Simulation summary

Q: What does HSE06+D3(BJ) give for the (112̄0) surface plane of CdHgSeTe (R3m) (4.5 Å thin film)?
A: The computed smallest direct gap is 2.251 eV.

Q: What does GGA-PBEsol give for the neutral Cl vacancy (VCl) (3-fold site) in PbCl2-type barium dichloride (24-atom simulation cell, Cl-rich chemical potentials)?
A: The defect formation energy is 4.41 eV.

Task: estimate the GGA-PBE result for the (110) surface plane of diamond-cubic germanium (slab thickness 8.1 Å, H-passivated).
Answer: electron affinity 3.66 eV

Q: What does GGA-PBE give for MgGeO3 (C2/m) (remark: doubtful)?
A: The hole mass (harmonic mean over directions) is 3.449 m_e.

Q: What does GGA-PBEsol give for Al₃As₄In (Cc)?
A: The hole mass (harmonic mean over directions) is 0.199 m_e.

Task: estimate the GGA-PBEsol result for the (100) surface plane of As₂Na₂Pd (Cmcm) (9.0 Å thin film) (remark: doubtful: it includes the strain energy of another functional's geometry).
Answer: surface energy 0.44 J/m2

Task: estimate the GGA-PBE result for C₆Ta₅Zr (P3̄m1).
Answer: lattice constant a 3.191 Å and lattice constant c 15.64 Å

Task: estimate the vdW-DF result for Cs2LiInCl6 (R-3m).
Answer: energy of formation -2.04 eV/atom

Q: What does rev-vdW-DF2 give for a sheet of WTeSe (C2/m) (2 layers)?
A: The ionization energy is 4.83 eV.

Task: estimate the LDA result for a sheet of GeBiSbTe4 (R3m) (1 layer) (remark: doubtful).
Answer: ionization energy 5.38 eV

Task: estimate the vdW-DF-C09 result for the (001) surface of rutile HfO2 (P42/mnm) (6.4 Å film) (remark: doubtful: it includes the strain energy of another functional's geometry).
Answer: surface energy 1.94 J/m2

Task: estimate the r²SCAN result for BiMg₂O₁₂Sb₃ (Cmm2).
Answer: transverse speed of sound in a polycrystal 3.852 km/s and elastic Debye temperature 563.9 K